DFT results

- amorphous InGaZnO4, In atom (neighbours O at 2.00, 2.07, 2.09 and 2.16 Å; nearest metal Zn at 3.13 Å; 2.24 Å from the defect) at an O vacancy (charge +2; the missing O was bonded to 2 In and 1 Zn; nearest metals Zn at 2.1 Å, In at 2.2 Å, In at 2.4 Å, Ga at 3.1 Å and Ga at 3.4 Å): r2SCAN (remark: such values missed their lab check, which had only other elements; a learned potential made the glass) ¹¹⁵In quadrupolar coupling constant C_Q -325 MHz, quadrupole asymmetry parameter η 0.46